Calculated properties

With r²SCAN on r²SCAN+rVV10 geometries, we obtain for a vacancy of O at the 180° domain wall on (010) in polar orthorhombic (Pca21) Hf0.5Zr0.5O2 (with the tetragonal pattern kept and the polar layers in register, cations ordered in planes that alternate along c, charge +2, defect at (0.25, 0.75, 0.25) of the non-polar parent's cell, 3-fold O site, one defect per 53 Å² of wall) (remark: not checked against measurements; the wall slides freely from some places; the wall is held partway through a step, so it depends on the defects' spacing; uncorrected for its images' field, which can attract the wall) a defect-to-DW binding energy (positive means attraction) of 0.502 eV. With r²SCAN+rVV10, we obtain for Y_Hf at the 180° domain wall on (010) in polar orthorhombic HfO<sub>2</sub> (space group Pca2_1) (with the tetragonal pattern kept and the polar layers in register, at -1% biaxial strain across the polar axis, charge -1, defect at (0, 0, 0) of the non-polar parent's cell, one defect per 53 Å² of wall) (remark: not checked against measurements; the wall is held partway through a step, so it depends on the defects' spacing; uncorrected for its images' field, which can attract the wall) a defect-to-DW binding energy (positive means attraction) of 0.076 eV. With PBEsol on r²SCAN+rVV10 geometries, we obtain for Sc_Al substitutional defect at the 180° DW on (10-10) in wz-AlN (the zigzag inversion boundary IDB*, at -2% biaxial strain across the polar axis, charge 0, one defect per 92 Å² of wall) (remark: not checked against measurements) a defect-to-DW binding energy (positive means attraction) of 0.016 eV and an absolute value of the defect energy difference between the two domains of 0.000 eV. With r²SCAN+rVV10, we obtain for Lu_Ga substitutional defect at the 180° DW on (10-10) in wz-GaN (the zigzag inversion boundary IDB*, charge 0, one defect per 99 Å² of wall) (remark: not checked against measurements) a defect-to-DW binding energy (positive means attraction) of 0.096 eV and an absolute value of the defect energy difference between the two domains of 0.000 eV.